At the PET-OMat-S (machine-learned potential) level, a neutral antimony monovacancy in GaTi₅Sb₂ (space group I4/mcm, #140) (32-atom cell, from the pure elements) shows a defect formation energy of 3.59 eV.
According to LDA+U, a two-dimensional (2D) nanosheet of NpSeO₅ has a theoretical electronic gap between occupied and empty levels of 2.819 eV.
According to r2SCAN+rVV10, a CoZrSi(010) slab (space group Pnma, #62) (3.8 Å film) has an electronic density of states near the Fermi level (within about 0.2 eV) of 1.012 states/eV per atom.
According to PET-OMat-S (machine-learned potential), Rh₅Ta₄ (space group I4/mmm, #139) has a lowest optical phonon frequency at Γ (imaginary shown as negative) of 82.48 cm^-1.
According to TASK, the (110) surface of SrGeN2 (space group I-42d) (8.0 Å film) has a VBM depth below vacuum of 3.83 eV.
According to PBEsol, a silicon atom occupying an aluminum lattice site in AlCuPt₂ (space group P4/mmm, #123) (25% Si) has an electronic density of states near the Fermi level (within about 0.4 eV) of 0.221 states/eV per atom.
According to SevenNet-l3i5 (machine-learned potential), CuCr₃TiTe₈ (space group R3m, #160) has a volume per atom of 26.3 Å³ per atom.
At the MACE-MPA-0 (machine-learned potential) level, the (001) surface of Fe2GeO5 (space group Cmcm) (14.2 Å film) shows a specific surface energy of 0.98 J m⁻².
According to PBEsol, a CuSbSe(100) slab (space group Pmn2₁, #31) (9.6 Å film) has a work function of 4.65 eV.
According to PBEsol, an arsenic atom occupying a selenium lattice site (6-fold site) in AgScSe₂ (space group R3m, #160) (1 in 14) has a substitution energy of 1.54 eV.
According to r2SCAN+D3(BJ), a neutral gallium monovacancy (site 3 of 4) in Ga₂In₂SSe₃ (space group P1, #1) (32-atom cell, from the pure elements) (remark: doubtful) has a defect formation energy of 2.47 eV.
At the r2SCAN level, a PbNiTh(110) slab (space group F-43m, #216) (11.6 Å film) shows a work function of 3.55 eV.
At the HSE06 level, an orthorhombic perovskite NbSrO₃(100) slab (8.5 Å film) shows a work function of 2.69 eV.
At the BEEF-vdW level, WTaSiC₃ (space group Cm, #8) shows an electronic density of states near the Fermi level (within about 0.4 eV) of 0.396 states/eV per atom.
According to PBEsol, LaY5As5P (space group Cm) has a volume per atom of 24.2 Å³ per atom.
At the r2SCAN level, the (100) surface of ScRhAu2 (space group I4/mmm) (5.8 Å film) shows a mean nearest-neighbour distance of 2.749 Å, a z_max − z_min of the slab's atomic positions of 4.038 Å and a shortest interatomic distance d_min of 2.681 Å.